Calculated properties

## Sc8Bi3AsTe4 in R-3m, S substituting for Te (site 1 of 2), 1 in 8
DFT-PBEsol results
energy of substitution: -0.30 eV

## Ba3CaRh2O9 in P-3m1, C substituting for O (next to 1 Rh), 1 in 18
DFT-PBEsol results
energy of substitution: 5.50 eV